HSE gives monoclinic Ba3YU2O9 [Cm] a size of the largest magnetic moment inside any uranium atomic sphere of 1.57 μB.

HSE predicts that triclinic Ni3Mn2Nb(PO4)6 [P1] has a size of the largest magnetic moment inside any manganese atomic sphere of 3.53 μB, a size of the largest magnetic moment inside any nickel atomic sphere of 1.72 μB and a size of the largest magnetic moment inside any oxygen atomic sphere of 0.14 μB.

HSE gives monoclinic Cr(SeO3)2 [P2_1/c] a size of the largest magnetic moment inside any chromium atomic sphere of 1.72 μB.

HSE predicts that PbLaPaO2 [I4mm] has a size of the largest magnetic moment inside any protactinium atomic sphere of 0.74 μB.

HSE gives monoclinic KCuRhBr6 [C2] a size of the largest magnetic moment inside any copper atomic sphere of 0.62 μB.

HSE predicts that orthorhombic Ag3CrCl8 [C222] has a size of the largest magnetic moment inside any chromium atomic sphere of 2.75 μB, a size of the largest magnetic moment inside any silver atomic sphere of 0.41 μB and a size of the largest magnetic moment inside any chlorine atomic sphere of 0.15 μB.

HSE predicts that Fe3B7O13F [R3c] has a size of the largest magnetic moment inside any iron atomic sphere of 3.48 μB.

HSE gives rhombohedral chromium orthoborate [R-3c] a size of the largest magnetic moment inside any chromium atomic sphere of 2.51 μB.

HSE gives PaTe2Cl2 [C2/m] a size of the largest magnetic moment inside any protactinium atomic sphere of 0.91 μB.

HSE gives NbCoGe [Pnma] a size of the largest magnetic moment inside any cobalt atomic sphere of 1.54 μB.

HSE predicts that monoclinic SrFe4Cm3O12 [Pm] has a largest absolute value of the integrated magnetization in a Cm atomic sphere of 6.45 μB, a size of the largest magnetic moment inside any iron atomic sphere of 3.87 μB and a size of the largest magnetic moment inside any oxygen atomic sphere of 0.11 μB.

HSE predicts that triclinic C8H16CuN8Ni [P-1] has a size of the largest magnetic moment inside any copper atomic sphere of 0.70 μB.

HSE gives monoclinic Li4Ni2OF7 [Cm] a size of the largest magnetic moment inside any nickel atomic sphere of 1.79 μB and a size of the largest magnetic moment inside any oxygen atomic sphere of 0.76 μB.

HSE gives trigonal FrFeMo2O8 [P-3] a size of the largest magnetic moment inside any iron atomic sphere of 4.08 μB.

HSE gives tetragonal Li2AcUF8 [I-4] a size of the largest magnetic moment inside any uranium atomic sphere of 2.53 μB.

HSE gives Bi12FeO20 [I222] a size of the largest magnetic moment inside any iron atomic sphere of 3.10 μB.

HSE gives orthorhombic SrCa2CrF8 [Pmmm] a size of the largest magnetic moment inside any chromium atomic sphere of 3.33 μB.

HSE predicts that orthorhombic Li2FeGeO4 [Pmn2_1] has a size of the largest magnetic moment inside any iron atomic sphere of 3.33 μB.

HSE gives BaNiCl5 [Immm] a size of the largest magnetic moment inside any nickel atomic sphere of 1.01 μB.

HSE predicts that trigonal KTl3Co2Cl8 [P-3m1] has a size of the largest magnetic moment inside any cobalt atomic sphere of 2.58 μB.

HSE gives cubic Rb6VCl8 [Fm-3m] a size of the largest magnetic moment inside any vanadium atomic sphere of 2.56 μB.

HSE predicts that hexagonal Ti3Se4 [P6_3/m] has a size of the largest magnetic moment inside any titanium atomic sphere of 1.06 μB.

HSE gives monoclinic Ag3(PO4)2 [P2_1/c] a size of the largest magnetic moment inside any silver atomic sphere of 0.54 μB and a size of the largest magnetic moment inside any oxygen atomic sphere of 0.14 μB.

HSE gives tetragonal Rb3WF7 [P4/mbm] a size of the largest magnetic moment inside any tungsten atomic sphere of 0.91 μB.

HSE predicts that rhombohedral BaCo2(PO4)2 [R-3] has a size of the largest magnetic moment inside any cobalt atomic sphere of 2.64 μB.

HSE gives triclinic SrAgBr6 [P-1] a size of the largest magnetic moment inside any silver atomic sphere of 0.31 μB and a size of the largest magnetic moment inside any bromine atomic sphere of 0.12 μB.

HSE predicts that monoclinic RbCuBr2F [P2_1/m] has a size of the largest magnetic moment inside any copper atomic sphere of 0.67 μB and a size of the largest magnetic moment inside any bromine atomic sphere of 0.11 μB.

HSE predicts that orthorhombic ZnNiCrO(PO4)2 [Pnma] has a size of the largest magnetic moment inside any nickel atomic sphere of 1.73 μB, a size of the largest magnetic moment inside any chromium atomic sphere of 1.67 μB and a size of the largest magnetic moment inside any oxygen atomic sphere of 0.23 μB.

HSE predicts that tetragonal AcCrO4 [I4_1/amd] has a size of the largest magnetic moment inside any chromium atomic sphere of 0.77 μB.

HSE predicts that cubic potassium manganate(V) [P2_13] has a size of the largest magnetic moment inside any manganese atomic sphere of 1.56 μB.

HSE predicts that trigonal Cs3RbAg2F9 [P-3m1] has a size of the largest magnetic moment inside any silver atomic sphere of 0.76 μB and a size of the largest magnetic moment inside any fluorine atomic sphere of 0.20 μB.

HSE gives monoclinic TlMnInBr4 [P2_1/m] a size of the largest magnetic moment inside any manganese atomic sphere of 4.39 μB.